First-principles data

r2SCAN predicts that CaLaY14 (#38) has an average QTAIM charge of Ca of 1.06 e, an average QTAIM charge of La of -0.32 e and an average QTAIM charge of Y of -0.01 e.
r2SCAN gives Ba3Ag3In2 (#63) an average QTAIM charge of Ba of 1.14 e, an average QTAIM charge of Ag of -0.87 e and an average QTAIM charge of In of -0.39 e.